| Formula | Symmetry | System | Functional | Result |
|---|---|---|---|---|
| CV$_2$ | P$\bar{3}$m1, No. 164 | [0001] axis strained uniaxially by +1% | PET-OMat-S (machine-learned potential) | lowest optical phonon frequency at Γ (imaginary shown as negative) 224.2 cm-1 |
| Si$_7$Sn | Amm2, No. 38 | [001] axis strained uniaxially by +1.5% | GFN1-xTB (tight binding) | volume per atom 23 Å³ per atom |